Calculations on the reaction TiCp2* → Ti(cyclo[CCHCHCHCH])(Cp)* + H* on N/Ti-terminated TiN(100) with harmonic transition-state theory on r²SCAN+rVV10//rev-vdW-DF2 (remark: the same calculation in rev-vdW-DF2 missed its lab check on barriers) yield a log₁₀ of the forward rate constant kf (s⁻¹) at 200 °C of 7.1, a log₁₀ of the forward rate constant kf (s⁻¹) at 300 °C of 8.1, a log₁₀ of the forward rate constant kf (s⁻¹) at 400 °C of 8.8 and a log10 of the reverse rate constant in s⁻¹ at 300 °C, per site at unit coverages of 7.3.

With HSE06 on r²SCAN geometries, we obtain for an O atom (bonded to 2 In and 2 Zn; 2.82 Å from the defect) at an O vacancy holding one H (charge +1; as H on metal; the missing O was bonded to 3 In and 1 Ga; nearest metals In at 2.1 Å, In at 2.2 Å, Ga at 2.3 Å, In at 2.3 Å and Ga at 3.3 Å) in InGaZnO4 in the amorphous state (remark: such values missed their lab check; a learned potential made the glass) a ¹⁷O QCC (C_Q) of 2.80 MHz.